Task: estimate the HSE06-D3(BJ)//r2SCAN+rVV10 result for the ligand transfer F* + SiCl4 → Cl* + SiFCl3, which hands Cl to a top Ga atom (originally bonded to 5 F) on GaF3(01-12) at its fivefold site (2.01 nm² cell) (remark: not checked against measurements).
Answer: adsorption energy before reaction (negative if bound) -0.64 eV, net reaction energy including product desorption, relative to the separated reactants -0.53 eV, final-state energy before desorption, relative to the separated reactants -0.92 eV and energy of the desorbed gaseous product relative to its adsorbed state 0.39 eV

Q: What does HSE06-D3(BJ)//r2SCAN+rVV10 give for the reaction O-H* + Si(OMe)4 → O-Si(OMe)3* + MeOH (first ligand exchange) on amorphous SiO2 with 4.1 OH per nm² (1.45 nm² cell) (remark: not checked against measurements; one patch of a glass that a learned potential made)?
A: The adsorption energy before reaction (negative if bound) is -1.37 eV, the overall reaction energy, from separated reactants to separated products is -0.56 eV, the E(separated products, best site found) − E(separated reactants) is -1.02 eV, the product-complex energy relative to the separated reactants (products adsorbed, not yet desorbed) is -0.88 eV and the energy needed to release the adsorbed product into the gas phase is 0.31 eV.

Task: estimate the RPBE//r2SCAN+rVV10 result for the reaction GeH2(g) + Cl* → GeH2Cl* (insertion in a surface bond) at a surface Si atom on (110) face of silicon capped with chlorine atoms (A = 1.25 nm² per surface cell) (remark: not checked against measurements; includes the strain of a crowded layer).
Answer: adsorption energy before reaction (negative if bound) 0.05 eV and energy of the product relative to the separated reactants 0.87 eV

Q: What does ωB97M-V//r2SCAN+rVV10 give for the reaction N-SiH2Cl* + N2H4 → N-SiH2(NHNH2)* + HCl (co-reactant's ligand exchange; following N-H* + SiH2Cl2 → N-SiH2Cl* + HCl; the grafted Si is bonded to one NH of the surface) on β-Si3N4(0001) bearing 6.0 NH2 groups and 6.0 NH groups per nm² (A = 1.50 nm² per surface cell) (remark: not checked against measurements)?
A: The adsorption energy before reaction (negative if bound) is -0.45 eV.

Task: estimate the RPBE//r2SCAN+rVV10 result for the reaction Hf(NEtMe)4 → Hf(NEtMe)3* + NEtMe* (dissociative adsorption) on bare Ge(100), with buckled dimers (p(2×2)) (1.28 nm² cell) (remark: not checked against measurements).
Answer: adsorption energy before reaction (negative if bound) 0.43 eV, energy of the product relative to the separated reactants 0.45 eV and reaction energy for the lowest-energy site found, from separated reactants to product 0.67 eV

Task: estimate the HSE06-D3(BJ)//r2SCAN+rVV10 result for the etch step CCl4(g) → CCl2 (near the surface, with no covalent bond to it) + Cl (on 1 Ge) + Cl (on 1 Si) (CCl4 breaking its C-Cl bond) on bare Si0.5Ge0.5(100), with buckled dimers (p(2×2)) (1.22 nm² cell) (remark: not checked against measurements; one random arrangement of the alloy).
Answer: reactant adsorption energy (negative if bound) -0.38 eV and E(product) − E(separated reactants) -1.73 eV

Q: What does HSE06-D3(BJ)//r2SCAN+rVV10 give for the ligand transfer F* + HCl → Cl* + HF, which hands Cl to a top Ga atom (originally bonded to 3 F and 2 O) on fluorinated β-Ga2O3(010), with 11.6 F per nm² (1.37 nm² cell) (remark: not checked against measurements; the surface is metastable, as it has a lower form)?
A: The adsorption energy before reaction (negative if bound) is -0.62 eV, the net reaction energy including product desorption, relative to the separated reactants is -0.53 eV, the final-state energy before desorption, relative to the separated reactants is -1.51 eV and the energy of the desorbed gaseous product relative to its adsorbed state is 0.98 eV.

Task: estimate the r2SCAN+rVV10 result for the reaction O-H* + MoO2Cl2 → O-MoO2Cl* + HCl (first ligand exchange) on hydroxylated monoclinic ZrO2(-111), with 4.5 bridging OH per nm² (1.33 nm² cell) (remark: not checked against measurements).
Answer: adsorption energy before reaction (negative if bound) -2.58 eV, overall reaction energy, from separated reactants to separated products -1.97 eV, product-complex energy relative to the separated reactants (products adsorbed, not yet desorbed) -2.36 eV and energy needed to release the adsorbed product into the gas phase 0.39 eV